- Ga$_2$AlTe$_3$ (C2/m): DFT-r2SCAN formation enthalpy -0.46 eV atom⁻¹
- La$_6$Al$_{11}$TaO$_{28}$ (C2): Meep, on r²SCAN with the gap of HSE06 wire-grid polarizer extinction ratio at 193 nm 3.4 dB, WGP transmittance at 193 nm 79 %
- (0001)-oriented Ti$_3$SnC$_2$ MAX phase surface: DFT-r2SCAN surface energy σ 1.80 J m⁻²
- Bi2NiO6 (P42/mnm): DFT-r2SCAN modulus of rigidity (G) 67 GPa, Young's modulus 176 GPa